binary-encounter-Bethe (BEB) theory on G0W0 levels//ωB97X-D3(BJ) predicts that gaseous AlMe(O2CH) (name: (formato)(methyl)aluminium) (remark: not checked against measurements) has a total electron-impact ionization cross section Q<sub>ion</sub>(50 eV) of 10.5 Å², a total electron-impact ionization cross section Q<sub>ion</sub>(70 eV) of 11.2 Å², a total electron-impact ionization cross section Q<sub>ion</sub>(100 eV) of 10.9 Å², a total electron-impact ionization cross section Q<sub>ion</sub>(200 eV) of 8.80 Å², a total electron-impact ionization cross section Q<sub>ion</sub>(500 eV) of 5.24 Å² and a total electron-impact ionization cross section Q<sub>ion</sub>(1000 eV) of 3.19 Å².